Calculated properties

We ran rev-vdW-DF2 on r2SCAN+rVV10 geometries on one Ne atom in hydrogenated silicon nitride glass (SiN:H, H atomic fraction 20%) represented by Si44N62H26 (at one cell's bottleneck, in a ring of 6 Si and 6 N atoms, centred 1.66 Å from the nearest atom of the undisturbed glass, closest contact Ne to H 1.96 Å) (remark: not checked against measurements; the glass is a bond-switching model) and found that its overall permeation barrier along the optimal minimum-energy path (MEP) through the glass, referenced to the isolated gas species is 1.84 eV and its bottleneck energy of the easiest diffusion path through the glass, relative to the most stable site is 1.73 eV. We ran DFT-r2SCAN on vacancy-mediated Al diffusion in hexagonal MoP in P-6m2, no. 187 (on Mo's site, paired with a vacancy of Mo) (remark: not checked against measurements; a structure wasn't relaxed in its final electronic state; a saddle isn't fully relaxed; activation energies built on it missed their lab check) and found that its barrier to migration parallel to the (001) plane is 3.88 eV, its upper-bound activation energy for migration in three dimensions is 5.51 eV and its maximum saddle-point energy of the dopant-moving jumps, with the lowest dopant–vacancy pair as zero is 0.55 eV. When a free pair of neutral lanthanum and osmium atoms (lowest electronic state found, relative to the separate atoms) is calculated with scalar-relativistic Hartree-Fock (remark: not checked against measurements), the pair interaction energy at an interatomic distance of 0.9 Å is 527.0 eV and the pair interaction energy at an interatomic distance of 1 Å is 328.0 eV. When the reactant complex of the gas-phase abstraction Ru(EtCp)(dmpd) + H → Ru(cyclo[C(CHCH3)CHCHCHCH])(dmpd) + H2 (doublet; dmpd: 2,4-dimethylpentadienyl) is calculated with r2SCAN-D4//ωB97X-D3(BJ) (remark: not checked against measurements), the relative enthalpy at 298 K (vs. separated reactants) is -1.8 kJ mol⁻¹. When the C–vacancy complex (C_Si–V_N) in β-Si3N4 in P63/m, no. 176 (charge +1, on the N site with 3 Si at 1.73 Å, atom: Si with 3 N at 1.74 to 1.76 Å, 1.6 Å from the defect) is calculated with HSE06 ΔSCF on r2SCAN geometries (remark: such values missed their lab check; the frozen core may make Si's shifts 10 to 20% too large), the Si 2p core-level shift (CLS) referenced to the ideal bulk crystal is 0.05 eV. When thermal ALD of TiSi2 on Si-terminated C49-TiSi2(021) (axes a < c < b) from Ti(N(CH3)2)4, then Si2Cl6, then H2 (doses: 10 Pa for 2 s then 100 Pa for 10 s then 100 Pa for 10 s, with 5 s purges) is calculated with a mean-field microkinetic model on rev-vdW-DF2 (worse than guessing on published processes) (remark: this model missed its lab check; the model has no sink for the precursor's carbon, so any that stays limits growth; no growth of TiSi2, with solid TiN favoured; that may be false, as this functional puts deposition too far uphill), the net Si gain per ALD cycle at a substrate temperature of 100 °C is 0.00 atoms/nm², the net Ti gain per ALD cycle at a substrate temperature of 100 °C is 0.00 atoms/nm², the net Si gain per ALD cycle at a substrate temperature of 200 °C is 0.00 atoms/nm², the net Ti gain per ALD cycle at a substrate temperature of 200 °C is 0.00 atoms/nm², the net Si gain per ALD cycle at a substrate temperature of 300 °C is 0.00 atoms/nm² and the net Ti gain per ALD cycle at a substrate temperature of 300 °C is 0.00 atoms/nm². When substitutional F (F_Ta) in the off-centre configuration in cubic Ta in Im-3m, no. 229 is calculated with DFT-r2SCAN (remark: not checked against measurements), the formation energy relative to the most stable F site is 1.24 eV. We ran optB88-vdW//rev-vdW-DF2 on CH2NH adsorbed on the Al/Sc-terminated Al3Sc(111) surface (remark: the same calculation in rev-vdW-DF2 missed its lab check on binding energies) and found that its ΔG_ads (harmonic approximation, 200 °C, 10 Pa) is -0.81 eV, its ΔG_ads (harmonic approximation, 300 °C, 10 Pa) is -0.54 eV and its ΔG_ads (harmonic approximation, 400 °C, 10 Pa) is -0.28 eV. We ran r2SCAN+rVV10 on wurtzite Zn0.67Mg0.33O with Sn on 2.08% of the cation sites and compensating vacancies on 2.08% of the cation sites (stress-free, one quasi-random Zn30Mg16SnO48 cell) and found that its average Bader charge of Zn is 1.28 e, its average Bader charge of Mg is 1.74 e, its average Bader charge of Sn is 2.43 e and its average Bader charge of O is -1.43 e. We ran ωB97X-D3(BJ) on gaseous GeCl3(OtBu) (name: (tert-butoxy)trichlorogermane) and found that its q_Hirshfeld(Ge) is 0.48 e, its partial charge per Cl atom (Hirshfeld) is -0.12 e and its Hirshfeld partial charge of the tert-butoxo ligand is -0.11 e. We ran DFT-PBEsol on Sc-substituted GaN in the zinc blende structure, with a Sc cation site fraction of 33.3% (stress-free, one quasi-random Ga32Sc16N48 cell) (remark: not checked against measurements) and found that its total energy relative to the wurtzite structure is 28.0 meV per formula unit. We ran HISS on the F–vacancy complex (F_O–V_O) in baddeleyite-type HfO2 (on the O site with 3 Hf neighbours at a mean 2.08 Å and the O site with 3 Hf neighbours at a mean 2.08 Å, net spin 1 μB at charge +2 and 0 μB at charge +1, in a metastable form at charge +1) (remark: the pair isn't bound at some charges; the host also self-traps holes; such values missed their lab check) and found that its photon energy of vertical emission on hole capture at charge +1, if radiative is 3.39 eV and its vertical optical ionization energy, hole to the valence band, initial charge state +2 is 5.65 eV.